DFT results

We ran DFT-LDA on the (100) surface of CoFeGe2Sc (I-4m2) (3.9 Å thin film) (remark: doubtful: it includes the strain energy of another functional's geometry) and found that its surface energy is 1.9 J/m2.
When the (001) surface of Na4Se4Sn (P-421c) (7.3 Å thin film) is calculated with TM (remark: doubtful: it includes the strain energy of another functional's geometry), the surface energy is 0.4 J/m2.
We ran mBEEF on the (101) surface of Nb3Si2 (P4/mbm) (10.8 Å thin film) (remark: doubtful: it includes the strain energy of another functional's geometry) and found that its surface energy is 2.5 J/m2.
When the (10-10) surface of MnIr3Al2 (P-3m1) (11.0 Å film) is calculated with DFT (PBEsol), the surface energy is 2.7 J/m2.
We ran DFT (PBEsol) on the (11-20) surface of rock-salt SnTe (4.4 Å thin film) and found that its surface energy is 0.3 J/m2.
We ran optB88-vdW on the (100) surface of Ca2P3Pd2Pt2 (I-4m2) (8.2 Å thin film) (remark: doubtful: it includes the strain energy of another functional's geometry) and found that its surface energy is 1.4 J/m2.
When the (100) surface of Cu2SiSSe2 (Cmc21) (5.7 Å film) is calculated with MS-PBEl (remark: doubtful: it includes the strain energy of another functional's geometry), the surface energy is 0.1 J/m2.
When the (010) surface of CrZrTaC3 (Imm2) (6.7 Å film) is calculated with hybrid DFT (HSE06) (remark: doubtful: it includes the strain energy of another functional's geometry), the surface energy is 1.7 J/m2.
We ran PBEsol+D3(BJ) on the (001) surface of antiferroelectric CKN (10.5 Å thin film) (remark: doubtful: it includes the strain energy of another functional's geometry) and found that its surface energy is 0.4 J/m2.
When the (100) surface of F6HgNaRb2 (I4/m) (6.1 Å thin film) is calculated with PET-MAD-S 1.6 (machine-learned potential), the surface energy is 0.4 J/m2.
We ran PET-OMat-S (machine-learned potential) on the (10-10) surface of ScGaN2 (R-3m) (5.4 Å film) and found that its surface energy is 1.2 J/m2.
We ran HSE03 on the (100) surface of RbNbAsO5Cl (P4/nmm) (13.4 Å film) (remark: doubtful: it includes the strain energy of another functional's geometry) and found that its surface energy is 0.4 J/m2.